With PBEsol, we obtain for the (11-20) surface of KNbS2 (P63/mmc) (5.1 Å film) a mean distance to the nearest neighbour of 2.595 Å, a distance between the film's outermost nuclei of 4.501 Å and a shortest distance between two atoms of 2.365 Å.
Calculations on a sheet of BiSbSeTe2 (P21/m) (2 layers) with PBE+D3(BJ) yield a mean distance to the nearest neighbour of 2.981 Å, a height between the outermost atoms of 17.08 Å and a mean spacing of the layers of 9.913 Å.
With PBEsol, we obtain for a (0 1 0)-oriented surface of monoclinic Mg$_3$ZnO$_4$ (C2/m, monoclinic) (6.0 Å film) a mean distance to the nearest neighbour of 1.993 Å, a distance between the film's outermost nuclei of 4.525 Å and a shortest distance between two atoms of 1.978 Å.
Calculations on a (11-20)-oriented surface of rhombohedral InAlPSb (R3m, rhombohedral) (6.4 Å film) with PBE yield a mean distance to the nearest neighbour of 2.525 Å, a distance between the film's outermost nuclei of 5.254 Å and a shortest distance between two atoms of 2.374 Å.
With PBEsol, we obtain for the (110) surface of rock-salt BaTe (Fm-3m) (4.9 Å film) a mean distance to the nearest neighbour of 3.283 Å, a distance between the film's outermost nuclei of 2.408 Å and a shortest distance between two atoms of 3.283 Å.
With PBE+D3(BJ), we obtain for a 2D sheet of γ-InSe (R3m, rhombohedral) (2 layers) a mean distance to the nearest neighbour of 2.660 Å, a height between the outermost atoms of 13.70 Å and a mean spacing of the layers of 8.318 Å.
Calculations on a (11-20)-oriented surface of trigonal Ge$_2$SbAuTe$_5$ (P3m1, trigonal) (8.6 Å film) with PBE yield a mean distance to the nearest neighbour of 2.728 Å, a distance between the film's outermost nuclei of 8.575 Å and a shortest distance between two atoms of 2.588 Å.
Calculations on a (0001)-oriented surface of trigonal LuF$_3$ (P-3c1, trigonal) (10.3 Å film) with PBEsol yield a mean distance to the nearest neighbour of 2.242 Å, a distance between the film's outermost nuclei of 9.088 Å and a shortest distance between two atoms of 2.191 Å.
Calculations on a (0 1 0)-oriented surface of monoclinic SnGeS$_2$ (Cm, monoclinic) (3.9 Å film) with LDA yield a mean distance to the nearest neighbour of 2.469 Å, a distance between the film's outermost nuclei of 2.197 Å and a shortest distance between two atoms of 2.416 Å.
With PBEsol, we obtain for the (11-20) surface of WMoC (P3m1) (4.6 Å film) a mean distance to the nearest neighbour of 2.049 Å, a distance between the film's outermost nuclei of 3.219 Å and a shortest distance between two atoms of 2.013 Å.
With PBE, we obtain for a (0 0 1)-oriented surface of B1 HfN (6.8 Å film) a mean distance to the nearest neighbour of 2.213 Å, a distance between the film's outermost nuclei of 4.733 Å and a shortest distance between two atoms of 2.145 Å.
Calculations on a (10-10)-oriented surface of hexagonal InP (P6$_3$/mmc, hexagonal) (13.4 Å film) with PBE yield a mean distance to the nearest neighbour of 2.759 Å, a distance between the film's outermost nuclei of 12.46 Å and a shortest distance between two atoms of 2.748 Å.
With PBEsol, we obtain for a (1 0 0)-oriented surface of tetragonal CaGaN (P4/nmm, tetragonal) (5.3 Å film) a mean distance to the nearest neighbour of 1.988 Å, a distance between the film's outermost nuclei of 3.848 Å and a shortest distance between two atoms of 1.799 Å.
With PBE, we obtain for a 2D sheet of Pt$_3$Se$_4$S$_2$ a mean distance to the nearest neighbour of 2.461 Å, a height between the outermost atoms of 2.668 Å, a lattice constant a of 6.382 Å, a lattice constant b of 11.06 Å, a mean distance from Se to its 3 nearest neighbours of 2.524 Å and a mean distance from S to its 3 nearest neighbours of 2.411 Å.
With PBE, we obtain for a (0 1 0)-oriented surface of monoclinic Ga$_4$PAs$_3$ (Cm, monoclinic) (4.0 Å film) a mean distance to the nearest neighbour of 2.380 Å, a distance between the film's outermost nuclei of 2.648 Å and a shortest distance between two atoms of 2.313 Å.
Calculations on the (10-10) surface of wurtzite GaP (P63mc) (13.4 Å film) with PBE yield a mean distance to the nearest neighbour of 2.351 Å, a distance between the film's outermost nuclei of 11.65 Å and a shortest distance between two atoms of 2.274 Å.
With PBEsol, we obtain for a (1 0 0)-oriented surface of CaBe2Ge2-type LaNi$_2$As$_2$ (8.4 Å film) a mean distance to the nearest neighbour of 2.454 Å, a distance between the film's outermost nuclei of 6.856 Å and a shortest distance between two atoms of 2.314 Å.
Calculations on a (1 1 0)-oriented surface of tetra-auricupride (AuCu) (10.3 Å film) with PBE yield a mean distance to the nearest neighbour of 2.681 Å, a distance between the film's outermost nuclei of 8.190 Å and a shortest distance between two atoms of 2.658 Å.
With PBEsol, we obtain for a (0 0 1)-oriented surface of rutile-type RuO$_2$ (4.6 Å film) a mean distance to the nearest neighbour of 1.864 Å, a distance between the film's outermost nuclei of 2.947 Å and a shortest distance between two atoms of 1.843 Å.
With PBEsol, we obtain for a (11-20)-oriented surface of Li3N-type Na$_3$N (4.4 Å film) a mean distance to the nearest neighbour of 2.364 Å, a distance between the film's outermost nuclei of 2.787 Å and a shortest distance between two atoms of 2.359 Å.
With PBEsol, we obtain for a (10-10)-oriented surface of rhombohedral MgAl (R-3m, rhombohedral) (6.1 Å film) a mean distance to the nearest neighbour of 2.854 Å, a distance between the film's outermost nuclei of 5.211 Å and a shortest distance between two atoms of 2.780 Å.
Calculations on a (1 0 1)-oriented surface of argutite (GeO$_2$) (9.6 Å film) with LDA yield a mean distance to the nearest neighbour of 1.831 Å, a distance between the film's outermost nuclei of 8.789 Å and a shortest distance between two atoms of 1.776 Å.
With r2SCAN, we obtain for a (0 1 0)-oriented surface of columbite TiO$_2$ (11.2 Å film) a mean distance to the nearest neighbour of 1.851 Å, a distance between the film's outermost nuclei of 9.830 Å and a shortest distance between two atoms of 1.804 Å.
Calculations on the (10-10) surface of delafossite CuInO2 (R-3m) (6.8 Å film) with PBE yield a mean distance to the nearest neighbour of 1.890 Å, a distance between the film's outermost nuclei of 5.938 Å and a shortest distance between two atoms of 1.726 Å.
With PBE, we obtain for a (0 1 0)-oriented surface of orthorhombic WMo (Cmmm, orthorhombic) (6.7 Å film) a mean distance to the nearest neighbour of 2.689 Å, a distance between the film's outermost nuclei of 4.364 Å and a shortest distance between two atoms of 2.667 Å.
With PBE, we obtain for a (1 0 0)-oriented surface of orthorhombic MoOS (Cmmm, orthorhombic) (6.9 Å film) a mean distance to the nearest neighbour of 2.030 Å, a distance between the film's outermost nuclei of 6.528 Å and a shortest distance between two atoms of 1.850 Å.
Calculations on the (010) surface of TiTaAgAl3 (Amm2) (4.0 Å film) with PBE yield a mean distance to the nearest neighbour of 2.736 Å, a distance between the film's outermost nuclei of 2.369 Å and a shortest distance between two atoms of 2.663 Å.
Calculations on a (11-20)-oriented surface of rhombohedral ZnSiCS (R3m, rhombohedral) (9.9 Å film) with PBEsol yield a mean distance to the nearest neighbour of 1.976 Å, a distance between the film's outermost nuclei of 9.438 Å and a shortest distance between two atoms of 1.764 Å.
With r2SCAN, we obtain for the (11-20) surface of PbSb2O6-type CaSb2O6 (P-31m) (8.0 Å film) a mean distance to the nearest neighbour of 1.983 Å, a distance between the film's outermost nuclei of 7.197 Å and a shortest distance between two atoms of 1.850 Å.
With PBEsol, we obtain for a (10-10)-oriented surface of wurtzite CdS (P6$_3$mc, hexagonal) (3.6 Å film) a mean distance to the nearest neighbour of 2.443 Å, a distance between the film's outermost nuclei of 1.719 Å and a shortest distance between two atoms of 2.443 Å.
Calculations on a (1 1 0)-oriented surface of anatase IrO$_2$ (4.1 Å film) with r2SCAN yield a mean distance to the nearest neighbour of 1.917 Å, a distance between the film's outermost nuclei of 2.852 Å and a shortest distance between two atoms of 1.911 Å.
With PBEsol, we obtain for the (11-20) surface of Zn2SeTe (P3m1) (4.1 Å film) a mean distance to the nearest neighbour of 2.418 Å, a distance between the film's outermost nuclei of 2.757 Å and a shortest distance between two atoms of 2.368 Å.